When V6Cr6Ge3Si in #205 is calculated with r²SCAN, the net magnetization is 0.1 μB per atom.
When LaZn13 in #226 is calculated with r²SCAN, the net magnetization is 0.0 μB per atom.
We ran r2SCAN+rVV10 on Hg2SiSe4 in #7 and found that its net magnetization is 0.0 μB per atom.
We ran r2SCAN+U on Mn2PdO6 in #60 and found that its net magnetization is 0.0 μB per atom.